At the RPBE level, diffusion of the Ru vacancy along the coincidence interface of RuAl(110) with Si-terminated 3C-SiC(111) (matched at 13:20 surface cells, rotated by 16.1°, SiC strained by 0.8% and -1.3%) (remark: the same calculation in r2SCAN missed its lab check; an idealized interface) shows an energy of the defect at the boundary minus that of the same defect in bulk RuAl of -0.88 eV.